## Zn/La co-doped CaTiO3 perovskite (1 Zn replacing Ti and 2 La replacing Ca per 8 f.u.), lowest-energy configuration found, zero stress, space group P1, pseudocubic axes a ≤ b ≤ c, single-domain response at 0 K and constant strain
DFT-LDA results
remark: the same calculation in r2SCAN+rVV10 missed its lab check; the perovskite cell's tilts and polarity may come from its cation order; the cell is polar, so this may be a frozen ferroelectric's response; r2SCAN+rVV10 overestimates undoped CaTiO3's permittivity
average static permittivity ⟨εs⟩: 112
εa(0): 125
b-axis static k value: 74.6
static relative permittivity along the c axis: 137

## perovskite SrHfO3 with 1 In_Hf and 1 Ta_Hf substitutions in 8 formula units, lowest-energy configuration found, zero stress, SG P-1, pseudocubic a ≤ b ≤ c, single-domain, 0 K, strain held fixed
DFT-LDA results
remark: the same calculation in r2SCAN+rVV10 missed its lab check
average static permittivity ⟨εs⟩: 28.9
εa(0): 31.2
b-axis static k value: 29.1
static relative permittivity along the c axis: 26.3

## perovskite SrTiO3/CaTiO3 (001) superlattice, 1 and 3 cation planes in turn, stress-free, space group Pmc21, pseudocubic axes a ≤ b, single domain at 0 K and fixed strain
r²SCAN+rVV10 with PBEsol's Born charges and ε∞ results
remark: this method missed its lab check; functionals disagree over twofold along one direction; omits the quantum motion that keeps real SrTiO3 non-polar
average static permittivity ⟨εs⟩: 242
out-of-plane static dielectric constant: 337
εa(0): 194
b-axis static k value: 194
static relative permittivity along the c axis: 337

## polar orthorhombic Hf0.5Zr0.5O2 (space group Pca2_1) with 6.25% of the cations replaced by Mg and 12.5% by Ta, 0 GPa, Hf13Zr13Ta4Mg2O64 quasirandom supercell, single configuration
DFT-LDA results
average clamped static dielectric constant: 23.5
εaa(0) at fixed strain, a being the long axis: 20.8
clamped static relative permittivity along b: 25.8
clamped static relative permittivity along the polar axis c: 23.8

## Sr+Mo co-substituted HfO2 with the tetragonal P42/nmc structure (cation-site fractions: 6.25% Sr, 6.25% Mo), 0 GPa, Hf28Sr2Mo2O64 quasirandom supercell, single configuration
HSE results
remark: the same calculation in r2SCAN+rVV10 missed its lab check; the tetragonal cell is distorted, and is tetragonal only on average
average clamped static dielectric constant: 30.8
lowest principal static dielectric constant at constant strain: 23.7
intermediate principal clamped static permittivity ε^S: 31.0
largest principal static εr at constant strain: 37.7

## Ba/Hf co-doped SrTiO3 perovskite (6 Ba replacing Sr and 6 Hf replacing Ti per 8 f.u.), one SQS configuration, stress-free cell, SG Cm, axes ordered a ≤ b ≤ c (pseudocubic), single domain, 0 K, fixed strain
DFT-LDA results
remark: the same calculation in r2SCAN+rVV10 missed its lab check; the cell is polar, so this may be a frozen ferroelectric's response; omits the quantum motion that keeps real SrTiO3 non-polar
average static permittivity ⟨εs⟩: 50.1
εa(0): 56.5
b-axis static k value: 56.5
static relative permittivity along the c axis: 37.3

## tetragonal (P42/nmc) HfO2 with S on 1.56% of the anion sites, stress-free, Hf32O63S cell
r²SCAN results
remark: the same calculation in r2SCAN+rVV10 missed its lab check; the tetragonal cell is distorted, and is tetragonal only on average; the cell is held, and may deform if free; functionals disagree widely
average clamped static dielectric constant: 34.5
lowest principal static dielectric constant at constant strain: 14.8
intermediate principal clamped static permittivity ε^S: 22.4
largest principal static εr at constant strain: 66.3

## monoclinic (P21/c) Hf0.25Zr0.75O2 with Al on 6.25% of the cation sites and compensating vacancies on 1.56% of the O sites, stress-free, one quasi-random Zr23Hf7Al2O63 cell
HSE results
average clamped static dielectric constant: 18.2
lowest principal static dielectric constant at constant strain: 15.6
intermediate principal clamped static permittivity ε^S: 18.6
largest principal static εr at constant strain: 20.3